compound	symmetry	theory	result
CsLi2BaBr5	P4/mmm	r2SCAN+rVV10	occupation n_5p per Cs atom 6.0; centroid of the occupied Cs 5p PDOS (E_VBM = 0) -6.47 eV; occupation n_5p per Ba atom 6.0; centroid of the occupied Ba 5p PDOS (E_VBM = 0) -11.15 eV; occupation n_4p per Br atom 5.8; centroid of the occupied Br 4p PDOS (E_VBM = 0) -1.11 eV
Pd3AuSn	Cmcm	DFT-r2SCAN	occupation n_5p per Sn atom 2.5; EF-referenced center of mass of the occupied Sn 5p partial DOS -4.01 eV
Pd3AuAl4	R3	DFT-r2SCAN	occupation n_4d per Pd atom 9.3; EF-referenced center of mass of the occupied Pd 4d partial DOS -4.30 eV; occupation n_5d per Au atom 9.5; EF-referenced center of mass of the occupied Au 5d partial DOS -6.40 eV; occupation n_3p per Al atom 2.2; EF-referenced center of mass of the occupied Al 3p partial DOS -4.59 eV
Sr2Au3Zn4Sn	P-4m2	DFT-r2SCAN	occupation n_5p per Sn atom 3.7; EF-referenced center of mass of the occupied Sn 5p partial DOS -2.94 eV